gaseous NbF3⁻, doublet, anion of: niobium trifluoride; r²SCAN-D4//ωB97X-D3(BJ) (remark: a ground state's spin is unsure); electronic energy of the S = 3/2 state relative to the S = 1/2 state -0.07 eV
methylated amorphous SiO2 with 2.8 Si-CH3/nm² and 1.4 OH/nm² (model of SiOCH), reaction C5HF6O2* + H2 → Hhfac + H* at a full inhibitor layer of hexafluoroacetylacetone (enol) (bound by Hhfac + OH* → C5HO2F6* + H2O; 0.7 per nm²), 1.45 nm² cell, gas at 10 Pa; transition-state theory on HSE06-D3(BJ)//r²SCAN+rVV10 (remark: r2SCAN+rVV10 missed its lab check on layers' densities and losses; one patch of a glass that a learned potential made; the slab may have a lower form); log10 of the net turnover frequency in s⁻¹ at 150 °C, neglecting competing reactions -19.1; log10 of the net turnover frequency in s⁻¹ at 250 °C, neglecting competing reactions -15.1; log10 of the net turnover frequency in s⁻¹ at 350 °C, neglecting competing reactions -12.5; log10 of the net turnover frequency in s⁻¹ at 450 °C, neglecting competing reactions -10.5
diamond cubic Si (Fd-3m), C on Si's site next to interstitial O, charge 0, Cs symmetry, local vibrational mode: the highest of 5, an asymmetric Si-O-Si stretch; r²SCAN; vibrational frequency in the harmonic approximation 1121 cm^-1; ω_harm (64-site cell, 1 k-point) 1130 cm^-1; harmonic vibrational frequency with ¹⁸O substituted for ¹⁶O at the defect O atom 1070 cm^-1
4H-SiC (P6_3mc, #186), carbon–silicon divacancy (VC–VSi), 4H polytype, charge +1, spin 3/2, on the hexagonal site of C and the hexagonal site of Si, about C3v symmetry, nucleus: Si with 4 C at 1.88 to 1.89 Å, 4.61 Å from the atom with the most spin, mean of 3 alike; PBEsol on HSE06 geometries (remark: a state with opposed spins is lower; not HSE06's ground state; not a gapped ground state in this method; the isotropic part lacks core polarization); isotropic hyperfine constant a(²⁹Si) -1.91 MHz; anisotropic HF interaction constant b for ²⁹Si (defined by A∥ = a + 2b) -0.50 MHz
clean (100) surface of TiN, inhibitor layer of N,N-dimethylaniline (bound by PhNMe2 → C8H10N* + ½ H2), 1.78 nm² cell; optB88-vdW//r²SCAN+rVV10 (remark: r2SCAN+rVV10 missed its lab check on layers' densities and losses; its electronic state is in doubt); incremental reaction energy per molecule from 0 to 0.6 molecules per nm² -0.55 eV; incremental reaction energy per molecule from 0.6 to 1.1 molecules per nm² -0.82 eV; incremental reaction energy per molecule from 1.1 to 1.7 molecules per nm² -0.91 eV; incremental reaction energy per molecule from 1.7 to 2.2 molecules per nm² -1.12 eV; incremental reaction energy per molecule from 2.2 to 2.8 molecules per nm² 1.19 eV
cubic Rh (Fm-3m, #225), Au on a lattice site (AuRh); PBEsol + defect scattering theory; residual resistivity increase per at.% of defects, dilute limit 1.38 μΩ cm per at.%
porous OSG (SiCOH) network of composition Si27C18O45H54 with three Si atoms for every two methyl groups, one Kr atom, at one cell's bottleneck, centred 2.64 Å from the nearest atom of the undisturbed glass, closest contact Kr to H 2.87 Å; transition-state theory on r²SCAN+rVV10 (remark: not checked against measurements; the glass is a bond-switching model; a lower path may be missing; the top is approximate, as no saddle converged; uncertain by an order of magnitude or more; a real film may be far more permeable); log_10 of the 25 °C dilute-gas permeability through that cell, expressed in mol s⁻¹ m⁻¹ Pa⁻¹ -11.8; log_10 of the 200 °C dilute-gas permeability through that cell, expressed in mol s⁻¹ m⁻¹ Pa⁻¹ -12.5; log_10 of the 400 °C dilute-gas permeability through that cell, expressed in mol s⁻¹ m⁻¹ Pa⁻¹ -12.7
surface-bound CHCN on silicon-terminated CoSi2(111); r²SCAN+rVV10//rev-vdW-DF2 (remark: the same calculation in rev-vdW-DF2 missed its lab check); formation energy (gas-phase references: CH4, NH3, H2) 3.78 eV
non-crystalline InGaZnO4, O atom (bonded to 2 In and 1 Ga; 3.38 Å from the defect) at an O vacancy (charge 0; the missing O was bonded to 1 In, 1 Ga and 1 Zn; nearest metals In at 1.6 Å, Ga at 1.7 Å, Zn at 2.2 Å, Zn at 3.0 Å and Ga at 3.6 Å); r²SCAN (remark: such values missed their lab check; a learned potential made the glass); ¹⁷O C_Q 5.97 MHz; EFG asymmetry parameter η 0.53
wurtzite Al0.67Sc0.33N with Zn on 8.33% of the cation sites and Ti on 8.33% of the cation sites, stress-free, one quasi-random Al24Sc16Ti4Zn4N48 cell, single domain; GGA-PBEsol (remark: not checked against measurements); piezoelectric constant e31 -0.77 C/m²; piezoelectric constant e15 -0.19 C/m²; effective piezoelectric stress coefficient e31,f of a clamped film -4.35 C/m²
hexagonal TaSi2 (P6_222, #180), Mo dissolved, rich limits set by the pure elements or spontaneous vacancies, ignoring other compounds; r²SCAN (remark: this method missed its lab check; this route is in doubt); activation energy for Ta-vacancy-mediated diffusion at equilibrium under Ta-rich conditions, referenced to the most stable site 9.09 eV; Q (V_Ta mechanism, equilibrium, Si-rich, from the most stable site) 7.71 eV
amorphous Ta2O5 film surface with an areal OH density of 4.7/nm², reaction O-H* + Ru(dmbd)(CO)3 → O-Ru(CO)3(dmbd·H)* (Ru(dmbd)(CO)3 = tricarbonyl(2,3-dimethylbutadiene)ruthenium), 1.27 nm² cell; rev-vdW-DF2//r²SCAN+rVV10 (remark: r2SCAN+rVV10 missed its lab check on barriers; a lower path may exist; one patch of a glass that a learned potential made; the slab has a lower form); ETS − EIS, with the adsorbed state as initial state (IS) 0.90 eV; apparent activation energy relative to the separated reactants -0.06 eV